Computed values

| compound | case | theory | remark | result |
|---|---|---|---|---|
| aqueous cleavage of the Si-O bond of Si(CH3)(OH)2-OSiH3 (a cluster model of a low-k organosilicate) by water (helped by F⁻) | explicit solvation by 3 further H2O, 1 mol dm⁻³ etchant, by an associative mechanism | ωB97M-V/C-PCM//B3LYP-D4 | this method missed its lab check | ΔG of the reactant complex vs. separated reactants (25 °C) 7.9 kJ mol⁻¹; free energy of the Si–O bond-forming transition state TS1 relative to the isolated reactants at 25 °C 70.5 kJ mol⁻¹; free energy ΔG of the reaction intermediate referenced to infinitely separated reactants (adduct, 25 °C) 63.8 kJ mol⁻¹; free energy of the second transition state (Si–O bond breaking and hydrogen transfer) with respect to the isolated reactants at 25 °C 93.0 kJ mol⁻¹; ΔG(separated reactants → product complex) at 25 °C 17.0 kJ mol⁻¹ |
| the aqueous cleavage of the Al-N bond of Al(OH)2(H2O)-NHAl(OH)2(H2O) (a cluster model of AlN) by H2PO4⁻ | 3 further explicit waters, etchant at 1 mol/L, a path on which the metal first binds the new group | LC-ωPBE-D3(BJ)/SMD//B3LYP-D4 | this method missed its lab check; includes the metal's uptake of water; the metal may hold too few waters; forms with a further bridge, which can be much lower, were left out | ΔG of the reactant complex vs. separated reactants (25 °C) -22.3 kJ mol⁻¹; free energy of the Al–O bond-forming transition state TS1 relative to the isolated reactants at 25 °C 4.0 kJ mol⁻¹; relative Gibbs energy ΔG of the intermediate (bond uncleaved, incoming non-water group bound to the metal, 25 °C, separated reactants as zero) -42.8 kJ mol⁻¹; free energy of the second transition state (Al–N bond breaking) relative to the isolated reactants at 25 °C 6.6 kJ mol⁻¹; ΔG(separated reactants → product complex) at 25 °C -76.8 kJ mol⁻¹ |
| OH⁻-induced Si–N scission of Si(OSiH$_3$)(NH$_2$)$_2$-NHSiH$_3$ (SiON cluster model) in water | explicit solvation by 3 further H2O, 1 mol dm⁻³ etchant, by an associative mechanism | r2SCAN-D4/SMD//B3LYP-D4 | this method missed its lab check | ΔG of the reactant complex vs. separated reactants (25 °C) 22.1 kJ mol⁻¹; free energy of the Si–O bond-forming transition state TS1 relative to the isolated reactants at 25 °C 51.4 kJ mol⁻¹; ΔG(INT1, adduct) at 25 °C relative to separated reactants 13.1 kJ mol⁻¹; relative free energy of the second transition structure (H transfer) at 25 °C, with the sum of the isolated reactants set to zero 39.5 kJ mol⁻¹; ΔG(separated reactants → adduct Int2) at 25 °C 45.4 kJ mol⁻¹; ΔG(separated reactants → product complex) at 25 °C -27.2 kJ mol⁻¹ |
| Ge-Sn bond breaking by H2O in the water-solvated GeH$_3$-SnH$_3$ cluster model of GeSn | direct reaction in pure water with 3 more waters included explicitly, no intermediate adduct | ωB97M-V/SMD//B3LYP-D4 | this method missed its lab check | ΔG of the reactant complex vs. separated reactants (25 °C) 20.8 kJ mol⁻¹; ΔG(INT) relative to isolated reactants (bond cleaved, new group on central atom, T = 25 °C) 132.7 kJ mol⁻¹; relative free energy of the second transition structure (H transfer) at 25 °C, with the sum of the isolated reactants set to zero 140.6 kJ mol⁻¹; ΔG(separated reactants → product complex) at 25 °C 47.8 kJ mol⁻¹ |
| Si(SiH$_3$)$_3$-H + HO$_2$⁻ reaction (aqueous Si-H oxidation, cluster model of Si) | 3 more waters included explicitly, 1 mol dm⁻³ etchant, oxidation proceeds stepwise | DLPNO-CCSD(T)/CBS//B3LYP-D4 plus ωB97M-V/SMD solvation | this method missed its lab check | ΔG of the reactant complex vs. separated reactants (25 °C) 26.0 kJ mol⁻¹; free energy of the Si–O bond-forming transition state TS1 relative to the isolated reactants at 25 °C 40.5 kJ mol⁻¹; free energy ΔG of the reaction intermediate referenced to infinitely separated reactants (adduct, 25 °C) 31.0 kJ mol⁻¹; Gibbs energy at 25 °C of the second activated complex (formation of H–O, scission of Si–H and O–O, transfer of hydrogen) taking the separated reactants as zero 77.6 kJ mol⁻¹; ΔG(separated reactants → product complex) at 25 °C -417.6 kJ mol⁻¹ |
| H$_2$O$_2$-mediated Ge–O bond scission in the GeO$_2$ model cluster GeCl(OH)$_2$-OGeH$_3$ in water without cleavage of the etchant's O–O bond | explicit solvation by 3 further H2O, 1 mol dm⁻³ etchant, by an associative mechanism | LC-ωPBE-D3(BJ)/SMD//B3LYP-D4 | this method missed its lab check | ΔG of the reactant complex vs. separated reactants (25 °C) 19.3 kJ mol⁻¹; Gibbs free energy of the first transition state (Ge-O bond formation and H transfer) relative to the separated reactants at 25 °C 46.1 kJ mol⁻¹; ΔG(INT1, adduct) at 25 °C relative to separated reactants 42.8 kJ mol⁻¹; relative free energy of the second transition structure (H transfer) at 25 °C, with the sum of the isolated reactants set to zero 46.6 kJ mol⁻¹; ΔG(separated reactants → adduct Int2) at 25 °C 41.9 kJ mol⁻¹; Gibbs free energy change from the isolated reactants to transition state 3 (germanium–oxygen bond scission) at 25 °C 55.7 kJ mol⁻¹ |
| HF$_2$⁻-induced splitting of Si(OH)$_3$-N(CH$_3$)$_2$ (SiCN model cluster) at its Si–N bond under aqueous conditions | explicit solvation by 3 further H2O, 1 mol dm⁻³ etchant, by an associative mechanism | ωB97M-V/SMD//B3LYP-D4 | this method missed its lab check | ΔG of the reactant complex vs. separated reactants (25 °C) -8.5 kJ mol⁻¹; free energy of the Si–F bond-forming transition state TS1 relative to the isolated reactants at 25 °C 14.7 kJ mol⁻¹; free energy ΔG of the reaction intermediate referenced to infinitely separated reactants (adduct, 25 °C) -45.0 kJ mol⁻¹; free energy of the second transition state (Si–N bond breaking and hydrogen transfer) with respect to the isolated reactants at 25 °C -36.7 kJ mol⁻¹; ΔG(separated reactants → product complex) at 25 °C -70.4 kJ mol⁻¹ |
| H$_2$PO$_4$⁻-induced splitting of Si(OH)$_2$F-OSiH$_3$ (SiO$_2$ model cluster) at its Si–O bond under aqueous conditions | explicit solvation by 3 further H2O, 1 mol dm⁻³ etchant, by an associative mechanism | ωB97M-V/C-PCM//B3LYP-D4 | this method missed its lab check | ΔG of the reactant complex vs. separated reactants (25 °C) 0.7 kJ mol⁻¹; free energy of the Si–O bond-forming transition state TS1 relative to the isolated reactants at 25 °C 8.7 kJ mol⁻¹; ΔG(INT1, adduct) at 25 °C relative to separated reactants 2.2 kJ mol⁻¹; ΔG(separated reactants → adduct Int2) at 25 °C 37.3 kJ mol⁻¹; Gibbs free energy change from the isolated reactants to transition state 3 (silicon–oxygen bond scission) at 25 °C 40.4 kJ mol⁻¹; ΔG(separated reactants → product complex) at 25 °C 10.9 kJ mol⁻¹ |
| hydrolysis of the Si–N bond in the silicon nitride cluster model Si(OH)$_3$-NH$_2$ by water in aqueous solution | 1 further explicit water, in pure water, associative path | r2SCAN-D4/SMD//B3LYP-D4 | this method missed its lab check | ΔG of the reactant complex vs. separated reactants (25 °C) 5.6 kJ mol⁻¹; Gibbs free energy of the first transition state (Si-O bond formation and 2 H transfers) relative to the separated reactants at 25 °C 47.7 kJ mol⁻¹; free energy ΔG of the reaction intermediate referenced to infinitely separated reactants (adduct, 25 °C) -12.5 kJ mol⁻¹; free energy of the second transition state (Si–N bond breaking) relative to the isolated reactants at 25 °C -2.6 kJ mol⁻¹; ΔG(separated reactants → product complex) at 25 °C -44.9 kJ mol⁻¹ |
| aqueous cleavage of the Si-O bond of Si(OSiH3)(OH)2-OSiH3 (a cluster model of SiO2) by water (helped by acetic acid) | explicit solvation by 3 further H2O, 1 mol dm⁻³ etchant, by an associative mechanism | ωB97M-V/C-PCM//B3LYP-D4 | this method missed its lab check | ΔG of the reactant complex vs. separated reactants (25 °C) 18.5 kJ mol⁻¹; free energy of the Si–O bond-forming transition state TS1 relative to the isolated reactants at 25 °C 63.6 kJ mol⁻¹; ΔG(INT1, adduct) at 25 °C relative to separated reactants 53.2 kJ mol⁻¹; ΔG(separated reactants → adduct Int2) at 25 °C 87.2 kJ mol⁻¹; G$_{rel}$ of the 3rd intermediate (adduct, T = 25 °C, zero at isolated reactants) 76.5 kJ mol⁻¹; ΔG(separated reactants → product complex) at 25 °C 35.4 kJ mol⁻¹ |
| the aqueous cleavage of the Si-O bond of Si(OH)3-OSi(OH)3 (a cluster model of SiO2) by water (helped by H2PO4⁻) | 3 further explicit waters, etchant at 1 mol/L, associative path | ωB97M-V/C-PCM//B3LYP-D4 | this method missed its lab check | ΔG of the reactant complex vs. separated reactants (25 °C) -25.3 kJ mol⁻¹; Gibbs free energy of the first transition state (Si-O bond formation and H transfer) relative to the separated reactants at 25 °C 44.6 kJ mol⁻¹; free energy ΔG of the reaction intermediate referenced to infinitely separated reactants (adduct, 25 °C) 35.2 kJ mol⁻¹; free energy of the second transition state (Si–O bond breaking and hydrogen transfer) with respect to the isolated reactants at 25 °C 43.5 kJ mol⁻¹; ΔG(separated reactants → product complex) at 25 °C -3.7 kJ mol⁻¹ |
| the aqueous cleavage of the Si-H bond of Si(OH)2F-H by OH⁻ | 3 further explicit waters, etchant at 1 mol/L, associative path | ωB97M-V/C-PCM//B3LYP-D4 | this method missed its lab check | ΔG of the reactant complex vs. separated reactants (25 °C) -26.3 kJ mol⁻¹; free energy of the Si–O bond-forming transition state TS1 relative to the isolated reactants at 25 °C 13.8 kJ mol⁻¹; ΔG(INT1, adduct) at 25 °C relative to separated reactants -26.2 kJ mol⁻¹; free energy of the second transition state (Si–H bond breaking) relative to the isolated reactants at 25 °C 20.1 kJ mol⁻¹; ΔG of the second intermediate vs. separated reactants (bond broken, new group bound to the center, 25 °C) -7.7 kJ mol⁻¹; ΔG(separated reactants → product complex) at 25 °C -111.9 kJ mol⁻¹ |
| the aqueous cleavage of the As-O bond of As(OH)2-OAs(OH)2 (a cluster model of the native oxide of a III-V compound of As) by HF with H3O⁺ | 3 further explicit waters, etchant at 1 mol/L, its parts already together, direct path with no adduct | r2SCAN-D4/SMD//B3LYP-D4 | this method missed its lab check | ΔG of the reactant complex vs. separated reactants (25 °C) 13.5 kJ mol⁻¹; Gibbs energy of activation Δ‡G with respect to the separate reactants (As-F forms as As-O breaks, transfer of 2 H, T = 25 °C) 50.3 kJ mol⁻¹; ΔG(separated reactants → product complex) at 25 °C -2.5 kJ mol⁻¹ |
| aqueous cleavage of the Si-N bond of Si(OSi(OH)3)(OH)2-NHSiH3 (a cluster model of nitride with silica on it) by HF with H3O⁺ | associative mechanism, 3 additional explicit waters, preformed etchant complex at 1 mol/L | ωB97M-V/C-PCM//B3LYP-D4 | this method missed its lab check | ΔG of the reactant complex vs. separated reactants (25 °C) 12.9 kJ mol⁻¹; free energy of the Si–F bond-forming transition state TS1 relative to the isolated reactants at 25 °C 22.6 kJ mol⁻¹; free energy ΔG of the reaction intermediate referenced to infinitely separated reactants (adduct, 25 °C) -24.9 kJ mol⁻¹; free energy of the second transition state (Si–N bond breaking) relative to the isolated reactants at 25 °C -4.6 kJ mol⁻¹; ΔG(separated reactants → product complex) at 25 °C -90.3 kJ mol⁻¹ |
| the aqueous cleavage of the Ge-O bond of GeH2(SiH3)-OH (a cluster model of SiGe) by HF2⁻ | 3 further explicit waters, etchant at 1 mol/L, associative path | PBE0-D3(BJ)/SMD//B3LYP-D4 | this method missed its lab check | ΔG of the reactant complex vs. separated reactants (25 °C) 19.2 kJ mol⁻¹; ΔG(INT1, adduct) at 25 °C relative to separated reactants 42.3 kJ mol⁻¹; ΔG‡ of TS2 (2 H transfers) measured from the separated reactants at 25 °C 50.1 kJ mol⁻¹; ΔG(separated reactants → adduct Int2) at 25 °C 24.7 kJ mol⁻¹; ΔG(separated reactants → product complex) at 25 °C 16.4 kJ mol⁻¹ |
| SiH(GeH$_3$)F-H + HF$_2$⁻ (aqueous Si-H cleavage, SiGe cluster model) | explicit solvation by 3 further H2O, 1 mol dm⁻³ etchant, by an associative mechanism | ωB97M-V/C-PCM//B3LYP-D4 | this method missed its lab check | ΔG of the reactant complex vs. separated reactants (25 °C) 30.3 kJ mol⁻¹; free energy ΔG of the reaction intermediate referenced to infinitely separated reactants (adduct, 25 °C) 4.0 kJ mol⁻¹; ΔG(separated reactants → TS2) for Si–H bond cleavage with transfer of H at 25 °C 62.0 kJ mol⁻¹; ΔG(separated reactants → product complex) at 25 °C -99.3 kJ mol⁻¹ |
| breaking of the silicon-silicon bond in Si(OH)$_2$F-SiH$_3$ (a molecular model of silicon) by liquid water | model with 3 extra explicit waters, reacting associatively in pure water | ωB97M-V/SMD//B3LYP-D4 | this method missed its lab check | ΔG of the reactant complex vs. separated reactants (25 °C) 9.1 kJ mol⁻¹; Gibbs free energy of the first transition state (Si-O bond formation and H transfer) relative to the separated reactants at 25 °C 55.9 kJ mol⁻¹; free energy ΔG of the reaction intermediate referenced to infinitely separated reactants (adduct, 25 °C) 51.5 kJ mol⁻¹; ΔG‡ of TS2 for Si–Si scission with 3 H transfers at 25 °C, measured from the separated reactants 84.3 kJ mol⁻¹; ΔG(separated reactants → product complex) at 25 °C -108.0 kJ mol⁻¹ |
| the aqueous cleavage of the Si-O bond of Si(OSiH3)2(CH3)-OSiH3 (a cluster model of a low-k organosilicate) by water (helped by H3PO4) | 3 further explicit waters, etchant at 1 mol/L, associative path | r2SCAN-D4/SMD//B3LYP-D4 | this method missed its lab check | ΔG of the reactant complex vs. separated reactants (25 °C) 22.5 kJ mol⁻¹; free energy ΔG of the reaction intermediate referenced to infinitely separated reactants (adduct, 25 °C) 103.8 kJ mol⁻¹; ΔG$_{TS2}$ (Si-O breaking + 2 H transfers, T = 25 °C, relative to the free reactants) 104.0 kJ mol⁻¹; ΔG(separated reactants → product complex) at 25 °C 30.2 kJ mol⁻¹ |
| cleavage of the Si–O bond by NH$_3$ in water for the Si(OH)$_3$-OSi(OH)$_3$ cluster model of SiO$_2$ | explicit solvation by 3 further H2O, 1 mol dm⁻³ etchant, by an associative mechanism | ωB97M-V/C-PCM//B3LYP-D4 | this method missed its lab check | ΔG of the reactant complex vs. separated reactants (25 °C) 11.8 kJ mol⁻¹; free energy of the Si–N bond-forming transition state TS1 relative to the isolated reactants at 25 °C 39.8 kJ mol⁻¹; free energy ΔG of the reaction intermediate referenced to infinitely separated reactants (adduct, 25 °C) 29.9 kJ mol⁻¹; free energy of the second transition state (Si–O bond breaking) relative to the isolated reactants at 25 °C 100.1 kJ mol⁻¹; ΔG(separated reactants → product complex) at 25 °C 50.2 kJ mol⁻¹ |
| Cl$_2$-induced oxidation in water of the Ge–Si linkage in a GeH$_2$(SiH$_3$)–SiH$_3$ cluster representing SiGe | extra explicit H2O: 3, etchant: 1 mol/L, mechanism: one-step oxidation | ωB97M-V/SMD//B3LYP-D4 | this method missed its lab check | ΔG of the reactant complex vs. separated reactants (25 °C) 29.2 kJ mol⁻¹; Gibbs energy at 25 °C of the activated complex (forming Ge···Cl and Si···Cl, breaking Ge···Si and Cl···Cl) minus that of the isolated reactants 103.7 kJ mol⁻¹; ΔG(separated reactants → product complex) at 25 °C -326.0 kJ mol⁻¹ |
| aqueous cleavage of the Al-O bond of [AlF2(H2O)3-OH2]⁺ by water | pure water, 3 explicit water molecules added, exchange of coordinated water with solvent | LC-ωPBE-D3(BJ)/SMD//B3LYP-D4 | this method missed its lab check | ΔG of the reactant complex vs. separated reactants (25 °C) -3.4 kJ mol⁻¹; Gibbs energy of activation Δ‡G from separated reactants (aluminum–oxygen bond cleavage, T = 25 °C) 29.2 kJ mol⁻¹; ΔG(separated reactants → product complex) at 25 °C -4.3 kJ mol⁻¹ |
| GeH(GeH$_3$)F–H + HF reaction in water (Ge–H cleavage, germanium cluster model) | explicit solvation by 3 further H2O, 1 mol dm⁻³ etchant, by an associative mechanism | PBE0-D3(BJ)/SMD//B3LYP-D4 | this method missed its lab check | ΔG of the reactant complex vs. separated reactants (25 °C) 23.8 kJ mol⁻¹; free energy ΔG of the reaction intermediate referenced to infinitely separated reactants (adduct, 25 °C) 45.7 kJ mol⁻¹; ΔG(separated reactants → TS2) for Ge–H bond cleavage with transfer of H at 25 °C 118.8 kJ mol⁻¹; ΔG(separated reactants → product complex) at 25 °C 10.0 kJ mol⁻¹ |
| cleavage of the Si–O bond by HCl in water for the SiF$_3$-OSiH$_3$ cluster model of SiO$_2$ | associative mechanism, 3 additional explicit waters, preformed etchant complex at 1 mol/L | ωB97M-V/C-PCM//B3LYP-D4 | this method missed its lab check | ΔG of the reactant complex vs. separated reactants (25 °C) 28.6 kJ mol⁻¹; free energy of the Si–O bond-forming transition state TS1 relative to the isolated reactants at 25 °C 46.7 kJ mol⁻¹; ΔG(INT1, adduct) at 25 °C relative to separated reactants 44.9 kJ mol⁻¹; relative free energy of the second transition structure (H transfer) at 25 °C, with the sum of the isolated reactants set to zero 72.9 kJ mol⁻¹; ΔG(separated reactants → adduct Int2) at 25 °C 52.6 kJ mol⁻¹; ΔG‡(TS3) relative to separated reactants (Si–Cl formation + 2 H transfers, 25 °C) 75.3 kJ mol⁻¹ |
| hydrolytic cleavage by liquid water of the Si–N bond in Si(OSiH$_3$)$_3$-NHSiH$_3$ (a molecular model of SiO_xN_y) | model with 3 extra explicit waters, reacting associatively in pure water | LC-ωPBE-D3(BJ)/SMD//B3LYP-D4 | this method missed its lab check | ΔG of the reactant complex vs. separated reactants (25 °C) 27.2 kJ mol⁻¹; free energy of the Si–O bond-forming transition state TS1 relative to the isolated reactants at 25 °C 49.5 kJ mol⁻¹; ΔG(INT1, adduct) at 25 °C relative to separated reactants 44.6 kJ mol⁻¹; relative free energy of the second transition structure (H transfer) at 25 °C, with the sum of the isolated reactants set to zero 77.2 kJ mol⁻¹; ΔG(separated reactants → adduct Int2) at 25 °C 77.6 kJ mol⁻¹; G$_{rel}$ of the 3rd intermediate (adduct, T = 25 °C, zero at isolated reactants) 23.4 kJ mol⁻¹ |
| aqueous-phase silicon–nitrogen bond hydrolysis assisted by NH$_3$ in silicon nitride modeled as the Si(OH)$_3$-NH$_2$ cluster | explicit solvation by 3 further H2O, 1 mol dm⁻³ etchant, by an associative mechanism | PBE0-D3(BJ)/SMD//B3LYP-D4 | this method missed its lab check | ΔG of the reactant complex vs. separated reactants (25 °C) 16.8 kJ mol⁻¹; Gibbs free energy of the first transition state (Si-O bond formation and H transfer) relative to the separated reactants at 25 °C 43.0 kJ mol⁻¹; ΔG(INT1, adduct) at 25 °C relative to separated reactants 14.3 kJ mol⁻¹; ΔG(separated reactants → adduct Int2) at 25 °C -2.0 kJ mol⁻¹; Gibbs free energy change from the isolated reactants to transition state 3 (silicon–nitrogen bond scission) at 25 °C 9.8 kJ mol⁻¹; ΔG(separated reactants → product complex) at 25 °C -42.2 kJ mol⁻¹ |
| breaking of the germanium-germanium bond in GeHF$_2$-GeH$_3$ (a molecular model of germanium) by the HF$_2$⁻ ion in water | explicit solvation by 3 further H2O, 1 mol dm⁻³ etchant, by an associative mechanism | r2SCAN-D4/SMD//B3LYP-D4 | this method missed its lab check | ΔG of the reactant complex vs. separated reactants (25 °C) 19.7 kJ mol⁻¹; ΔG(INT1, adduct) at 25 °C relative to separated reactants 5.2 kJ mol⁻¹; ΔG(separated reactants → adduct Int2) at 25 °C 46.2 kJ mol⁻¹; Gibbs energy of the third transition state relative to the separated reactants (Ge-Ge breaks, 25 °C) 115.0 kJ/mol; Gibbs free energy change ΔG from the free reactants to the 3rd intermediate (bond broken, central atom bearing a new group) at 25 °C 92.9 kJ mol⁻¹; fourth transition-state free energy with respect to infinitely separated reactants (2 hydrogen transfers, 25 °C) 97.0 kJ mol⁻¹ |
| the aqueous cleavage of the Si-H bond of Si(SiH3)3-H (a cluster model of silicon) by water (helped by H3PO4) | 3 further explicit waters, etchant at 1 mol/L, direct path with no adduct | r2SCAN-D4/SMD//B3LYP-D4 | this method missed its lab check | ΔG of the reactant complex vs. separated reactants (25 °C) 27.4 kJ mol⁻¹; Gibbs free energy of activation for Si–O bond formation, Si–H bond cleavage and 4 H transfers at 25 °C relative to the separated reactants 133.2 kJ mol⁻¹; ΔG(separated reactants → product complex) at 25 °C -13.3 kJ mol⁻¹ |
| aqueous oxidation of the Si-C bond of Si(OH)3-CH3 (a cluster model of a low-k organosilicate) by HO2⁻ | 3 more waters included explicitly, 1 mol dm⁻³ etchant, oxidation proceeds stepwise | ωB97M-V/C-PCM//B3LYP-D4 | this method missed its lab check | ΔG of the reactant complex vs. separated reactants (25 °C) -14.6 kJ mol⁻¹; free energy of the Si–O bond-forming transition state TS1 relative to the isolated reactants at 25 °C 26.3 kJ mol⁻¹; free energy ΔG of the reaction intermediate referenced to infinitely separated reactants (adduct, 25 °C) 22.0 kJ mol⁻¹; ΔG(separated reactants → product complex) at 25 °C -339.1 kJ mol⁻¹ |
| aqueous cleavage of the Hf-O bond of Hf(OH)3-OAl(OH)2(H2O) (a cluster model of doped or mixed HfO2) by HCl | via initial addition of the incoming ligand to the metal, 1 M etchant as a preformed complex, 3 added explicit waters | PBE0-D3(BJ)/SMD//B3LYP-D4 | this method missed its lab check; includes the metal's uptake of water; the metal may hold too few waters; forms with a further bridge, which can be much lower, were left out | ΔG of the reactant complex vs. separated reactants (25 °C) -86.3 kJ mol⁻¹; free energy of the Hf–Cl bond-forming transition state TS1 relative to the isolated reactants at 25 °C -51.1 kJ mol⁻¹; relative Gibbs energy ΔG of the intermediate (bond uncleaved, incoming non-water group bound to the metal, 25 °C, separated reactants as zero) -93.7 kJ mol⁻¹; free energy of the second transition state (Hf–O bond breaking) relative to the isolated reactants at 25 °C -35.6 kJ mol⁻¹; ΔG(separated reactants → product complex) at 25 °C -84.0 kJ mol⁻¹ |
| OH⁻-induced splitting of Si(NH$_2$)$_3$-NHBH$_2$ (SiBN model cluster) at its Si–N bond under aqueous conditions | explicit solvation by 3 further H2O, 1 mol dm⁻³ etchant, by an associative mechanism | ωB97M-V/C-PCM//B3LYP-D4 | this method missed its lab check | ΔG of the reactant complex vs. separated reactants (25 °C) 34.6 kJ mol⁻¹; Gibbs free energy of the first transition state (Si-O bond formation and H transfer) relative to the separated reactants at 25 °C 73.1 kJ mol⁻¹; free energy ΔG of the reaction intermediate referenced to infinitely separated reactants (adduct, 25 °C) 29.6 kJ mol⁻¹; free energy of the second transition state (Si–N bond breaking and hydrogen transfer) with respect to the isolated reactants at 25 °C 68.6 kJ mol⁻¹; ΔG(separated reactants → product complex) at 25 °C -38.0 kJ mol⁻¹ |
| SiH(SiH$_3$)$_2$-H + HO$_2$⁻ reaction (aqueous Si-H oxidation, cluster model of Si) | 3 more waters included explicitly, 1 mol dm⁻³ etchant, oxidation proceeds stepwise | LC-ωPBE-D3(BJ)/SMD//B3LYP-D4 | this method missed its lab check | ΔG of the reactant complex vs. separated reactants (25 °C) 29.5 kJ mol⁻¹; free energy of the Si–O bond-forming transition state TS1 relative to the isolated reactants at 25 °C 36.4 kJ mol⁻¹; free energy ΔG of the reaction intermediate referenced to infinitely separated reactants (adduct, 25 °C) 28.0 kJ mol⁻¹; Gibbs energy at 25 °C of the second activated complex (formation of H–O, scission of Si–H and O–O, transfer of hydrogen) taking the separated reactants as zero 107.8 kJ mol⁻¹; ΔG(separated reactants → product complex) at 25 °C -411.5 kJ mol⁻¹ |
| the aqueous cleavage of the Si-H bond of Si(BH3⁻)(SiH3)(OH)-H (a cluster model of silicon with boron) by F⁻ | 3 further explicit waters, etchant at 1 mol/L, associative path | LC-ωPBE-D3(BJ)/SMD//B3LYP-D4 | this method missed its lab check; continuum solvation is poor at so high a charge | ΔG of the reactant complex vs. separated reactants (25 °C) 28.7 kJ mol⁻¹; free energy of the Si–F bond-forming transition state TS1 relative to the isolated reactants at 25 °C 115.9 kJ mol⁻¹; free energy ΔG of the reaction intermediate referenced to infinitely separated reactants (adduct, 25 °C) 101.3 kJ mol⁻¹; ΔG‡ of TS2 measured from the separated reactants at 25 °C (Si–H scission and 2 H transfers) 115.8 kJ mol⁻¹; ΔG(separated reactants → product complex) at 25 °C -19.1 kJ mol⁻¹ |